Computed values

crystal & space group & functional & result \\
\hline
C$_{14}$H$_{16}$MgN$_{2}$O$_{12}$ & P$\bar{1}$, No. 2 & r2SCAN+SOC & spin-splitting energy ΔE (VB) 0.00 meV; k-linear spin-splitting coefficient of the valence band 0.00 eV Å; conduction-electron spin splitting 0.00 meV; spin-splitting parameter α of the conduction band 0.00 eV Å \\
La$_{3}$NiSn$_{3}$Ge$_{2}$ & P$\bar{6}$2m, No. 189 & r2SCAN meta-GGA & absorption cross section per unit volume of a small sphere in water from 400 to 700 nm 13 μm²/μm³; absorption cross section per unit volume of a small sphere in water from 700 to 1350 nm 5.5 μm²/μm³ \\